Computed values

Within r2SCAN+rVV10, Na2Sn3I8 (#12) is found to have an electric field gradient V_zz at Na of 0.21 ×10²¹ V/m², a Na quadrupolar asymmetry parameter η_Q of 0.07, a Na quadrupolar coupling magnitude of 0.537 MHz and a highest NQR transition frequency for Na of 0.269 MHz.
Zr4C3As (#194) was studied in r²SCAN, where its electric field gradient V_zz at As equals -5.13 ×10²¹ V/m², its As quadrupolar asymmetry parameter η_Q equals 0.00, its As quadrupolar coupling magnitude equals 38.6 MHz and its highest NQR transition frequency for As equals 19.3 MHz.
Within r²SCAN, YScO2S (P21/m) is found to have an electric field gradient V_zz at Y of 3.99 ×10²¹ V/m², an Y quadrupolar asymmetry parameter η_Q of 0.36, an electric field gradient V_zz at Sc of 5.20 ×10²¹ V/m², a Sc quadrupolar asymmetry parameter η_Q of 0.45, a Sc quadrupolar coupling magnitude of 27.6 MHz and a highest NQR transition frequency for Sc of 5.80 MHz.
ZrRhSn (#190) was studied in r²SCAN, where its electric field gradient V_zz at Zr equals -4.23 ×10²¹ V/m², its Zr quadrupolar asymmetry parameter η_Q equals 0.90, its Zr quadrupolar coupling magnitude equals 18.0 MHz, its highest NQR transition frequency for Zr equals 4.85 MHz, its electric field gradient V_zz at Sn equals -6.19 ×10²¹ V/m² and its Sn quadrupolar asymmetry parameter η_Q equals 0.85.